Calculated properties

| Crystal | Symmetry | Case | Theory | Remark | Result |
|---|---|---|---|---|---|
| AuSbS2 | P-1 | - | GGA-PBEsol | - | hole effective mass (harmonic mean over directions) 0.392 m_0; polycrystalline shear modulus in the Voigt-Reuss-Hill approximation 9.58 GPa; polycrystalline Young's modulus (Hill) 24.78 GPa; ν (Hill average) 0.293; isotropic aggregate V_P 2.279 km s⁻¹ |
| CaGe2Rh2 | I4/mmm, tetragonal | Ge(i)^× defect, 25-atom simulation cell | LDA | - | mean density of states in a window of roughly ±0.4 eV centred on E_F 0.429 states/eV per atom |
| Al2C2Ti3V | P-3m1, trigonal | P(C) defect (site 3 of 3), 8.33% P doping | r²SCAN | - | mean density of states in a window of roughly ±0.4 eV centred on E_F 0.464 states/eV per atom |
| ordered GaP0.6As0.4(100) surface | C2, monoclinic | slab thickness = 17.5 Å | WC | - | electron affinity (EA) 3.7 eV |
| SSeTa | R3m, rhombohedral | 2D sheet, 2 layers thick | LDA | doubtful | work function φ 6.0 eV |
| V6Au | - | (10-10) film, about 10 Å thick ({541} on the underlying cubic axes) | GGA-PBEsol | - | lattice parameter a 2.632 Å; b lattice parameter 11.15 Å; average nearest-neighbor distance ⟨d_NN⟩ 2.448 Å; distance between the outermost atomic planes 8.717 Å |
| YPd2Ga | Pnma | - | r²SCAN | - | mean density of states in a window of roughly ±0.4 eV centred on E_F 0.483 states/eV per atom |
| AuCo2CuSn4(10-10) surface | P-3m1, trigonal | slab thickness = 3.5 Å | HSE06 | - | computed E_g 0.0 eV |